DFT results

[r2SCAN ΔSCF on r2SCAN+rVV10 geometries] bare Ru(0001) surface, surface Ru atom (bonded to 9 Ru, and to 2 C of the adsorbate; 0.3 Å above the adsorbate-free surface's top heavy atom) beside reacted W(CO)6 (split into C5O5W (on Ru) and CO (on Ru)), coverage = 0.99/nm2 (remark: its lab check passed, but had no case like this; other products may be lower): Ru 3d5/2 core-level binding energy (CLBE, Fermi-level reference, aligned to one measured peak) = 279.73 eV, Ru 3d5/2 core-level shift with respect to the substrate line = -0.27 eV, Ru 3d5/2 CLS in the initial-state approximation, relative to the substrate peak = -0.32 eV, ΔBE_final(Ru 3d5/2) vs. substrate peak = 0.05 eV